Formula	Symmetry	Case	Theory	Result
trigonal ZrSSe	No. 164	at the lattice parameters of PtSSe	optB88-vdW	N(E) within ~0.2 eV of EF 0.168 states/eV per atom
trigonal Mn2LuO6	No. 162	-	HSE06	E_f -2.01 eV per atom